Simulation summary

compound, system, theory, remark, net atomic charge on the attacked Ga (Bader) [e], Bader charge on the leaving O atom [e], Bader charge of the chlorine from the molecule [e], QTAIM charge of the transferred H atom [e]
amorphous InGaZnO4, "reaction Ga-O + HCl → Ga-Cl + H-O of one molecule with one Ga-O bond, at one 1.84 Å bond picked as typical, with the attacked Ga bonded to 4 O, and the leaving O to 2 Ga and 1 Zn at angles of 115° and 122° to the bond, in the product", r²SCAN+rVV10, a learned potential made the glass; other bonds change too; the molecule falls apart with no barrier; the attacked bond doesn't fully break, 1.92, -1.31, -0.67, 0.66